Computed values

formula, symmetry, system, theory, remark, electron effective mass [m0]
PtP2SnSe6, C2, +1% uniaxial strain along [001], DFT (PBE), -, 0.54
Al2BN3, No. 186, -, TASK, -, 0.46
SnGe3Si2N8, Pm, "+3% biaxial strain in the (001) plane, other dimensions held", DFT (PBEsol), -, 0.26
YCu2GaO4, P-3m1, -, DFT (PBEsol), -, 0.44
HfZr2SiO8, No. 35, -, PBE+U, -, 0.97
cadmium dibromide (CdBr2), -, ultrathin sheet, DFT (r2SCAN), -, 0.39
titanium orthosilicate (TiSiO4), No. 216, -, rSCAN, -, 4.18
Au2BiAsO8, No. 5, -, DFT (PBE), -, 1.52
ordered MoS0.5Se1.5, -, "ultrathin sheet, +1.6% biaxial strain in its plane", LDA (VWN), -, 0.45
ordered ZnS0.5Se0.5, No. 156, -0.5% biaxial strain in the (0001) plane, DFT (PBE), -, 0.14
Ga3PAs2, No. 156, at 2 GPa, DFT-LDA, -, 0.15
niobium oxide trichloride (NbOCl3), No. 136, -, rev-vdW-DF2, -, 1.11
vacancy-ordered double perovskite cesium hexachlorostannate(IV), -, -, DFT (r2SCAN), -, 0.61
LaScSi2O7, No. 5, -1% biaxial strain in the (001) plane, DFT (PBE), doubtful, 2.36
YAlO3, Pnma, "+2% uniaxial strain along [001], other dimensions held", DFT (PBEsol), doubtful, 1.43
Ba3SrTa2O9, No. 164, +0.8% biaxial strain in the (11-20) plane, DFT (r2SCAN), -, 0.72
aluminum orthoniobate (AlNbO4), No. 13, -, DFT (PBEsol), -, 1.32
Sc4In3YN8, No. 6, -, DFT (r2SCAN), doubtful, 0.46
Cu2PbO2, No. 15, +2.25% shear strain between [100] and [010], DFT-LDA, -, 0.35
PbZrO2Se, P4/mmm, -, DFT (PBE), -, 0.14
rock-salt lithium chloride, -, at 3 GPa, mBJ, -, 0.50
K2PbGeO4, C2, -, DFT (PBEsol), -, 1.37
Cd2SnGeO6, No. 146, -1% biaxial strain in the (0001) plane, PBE+D3+SOC, -, 0.14
CsRbSn2Cl6, No. 123, -, DFT (PBEsol), -, 0.13
Sc2Se2Te, -, ultrathin sheet, DFT-LDA, -, 0.66
Sr2CP2Cl2, No. 12, -2% biaxial strain in the (001) plane, DFT-LDA, -, 1.36
ZrSiN2O, No. 9, -, DFT (PBE), -, 2.28
CsBaI3, Pm-3m, -, DFT (PBEsol), -, 0.37
HfGeO4, I41/a, -, GLLB-SC, -, 0.49
Cs2PNO6, No. 6, -, GLLB-SC, doubtful, 4.55
YSc2AlN4, No. 67, -, DFT (PBE), doubtful, 0.24
Na2TaNbO6, No. 123, -, DFT (PBE), -, 0.40